NbP (space group #194) (initial structure: NiAs type) was studied in PET-OMAD-S (machine-learned potential), where its energy relative to the I41md structure equals 63.65 meV/atom.